Calculated properties

GW (G₀W₀@HSE06) gives LiBa2CuSb2 (space group P-6m2, no. 187) a calculated smallest direct gap of 1.201 eV.
HSE06 predicts that Mg4TiSnO8 (space group P-1, no. 2) has a calculated smallest direct gap of 4.309 eV.
LDA predicts that Cs2Na2HfTe4 (space group C222, no. 21) has a calculated smallest direct gap of 2.046 eV.
HSE06 predicts that Ag2HgSiSe3Te (space group Cm, no. 8) has a calculated smallest direct gap of 0.898 eV.